[DFT (r2SCAN)] K3DyOs2O9 (space group P-3m1): orbital-resolved DOS at EF for Dy 5d (eV⁻¹ per Dy atom) = 0.053, orbital-resolved DOS at EF for Os 5d (eV⁻¹ per Os atom) = 0.97, orbital-resolved DOS at EF for O 2p (eV⁻¹ per O atom) = 0.21
[r²SCAN+rVV10] Si2Te (space group Cmcm): spectral reflectance R(λ) at 450 nm = 37 %, spectral reflectance R(λ) at 550 nm = 34 %, spectral reflectance R(λ) at 633 nm = 32 %, spectral reflectance R(λ) at 650 nm = 32 %
[r²SCAN shifted to the HSE06 gap + SOC] Tl₃BiS₃ (space group P2₁/m, monoclinic): refractive index at 589 nm at 10° to the c axis = 4.30, RI at 589 nm (almost normal to the bc plane) = 4.34, refractive index along the b axis at 589 nm = 4.37
[DFT (r2SCAN)] Mg₄RhIrIn₂ (space group P6̄m2, hexagonal): spectral reflectance R(λ) at 450 nm = 47 %, spectral reflectance R(λ) at 550 nm = 54 %, spectral reflectance R(λ) at 633 nm = 53 %, spectral reflectance R(λ) at 650 nm = 52 %
[DFT (r2SCAN)] ZrTi₄In₃ (space group P4/mmm, tetragonal): In 5p orbital occupancy per atom = 2.5, EF-referenced center of mass of the occupied In 5p partial DOS = -2.79 eV
[DFT (r2SCAN)] LaCu2Ge2 (space group I4/mmm): orbital-resolved DOS at EF for La 5d (eV⁻¹ per La atom) = 0.40, orbital-resolved DOS at EF for La 4f (eV⁻¹ per La atom) = 0.088, orbital-resolved DOS at EF for Cu 3d (eV⁻¹ per Cu atom) = 0.10, orbital-resolved DOS at EF for Ge 4s (eV⁻¹ per Ge atom) = 0.024, orbital-resolved DOS at EF for Ge 4p (eV⁻¹ per Ge atom) = 0.29
[DFT (r2SCAN)] ZnIn₂TiO₆ (space group R3, rhombohedral): stiffness matrix element C11 = 269 GPa, stiffness matrix element C12 = 128 GPa, stiffness matrix element C13 = 62.5 GPa, stiffness matrix element C33 = 168 GPa, stiffness matrix element C44 = 45.4 GPa, stiffness matrix element C14 = 21.5 GPa
[DFT (r2SCAN)] Ce₄O₄S₃ (space group Pbam, orthorhombic): Ce–O nearest-neighbor distance = 2.19 Å, Ce–S nearest-neighbor distance = 2.84 Å